Simulation summary

compound, system, theory, remark, segregation energy from its most stable site in bulk Mo (negative if bound) [eV]
bcc Mo Σ33 (33.6°) asymmetric grain boundary (-2 -13 5)/(-3 -3 2) with an O interstitial, "MLIP stability rank 47/90 (rank 1 most stable), solute coverage 0.72 atoms/nm²", PBEsol, not checked against measurements, -0.96